{"formula": "Ca3SeTe2", "sg": "P-3m1", "xc": "DFT (r2SCAN)", "hole mass (harmonic mean over directions) [m_e]": 0.385, "shear modulus (Hill average) [GPa]": 28.99, "Young's modulus (Hill average) [GPa]": 71.14, "elastic constant C11 [GPa]": 79.54, "elastic constant C12 [GPa]": 22.58}
{"formula": "KAg3ZrSe2S2", "sg": "Cmm2, no. 35", "case": "+2% biaxial strain in the (001) plane", "xc": "DFT (r2SCAN)", "hole mass (harmonic mean over directions) [m_e]": 0.800, "energy relative to the unstrained cell [meV/atom]": 3.922, "mean in-plane stress, positive in tension [GPa]": 1.137}
{"formula": "C3H6N8", "sg": "P-1, no. 2", "case": "at 3 GPa", "xc": "HSE06+D3(BJ)", "remark": "doubtful", "hole mass (harmonic mean over directions) [m_e]": 2.764}
{"formula": "SnPbMg2Se2Te2", "sg": "P3m1", "case": "-3% biaxial strain in the (0001) plane", "xc": "SCAN", "hole mass (harmonic mean over directions) [m_e]": 0.476, "median energy of the optical transitions [eV]": 3.981, "energy relative to the unstrained cell [meV/atom]": 13.76, "mean in-plane stress, positive in tension [GPa]": -2.372}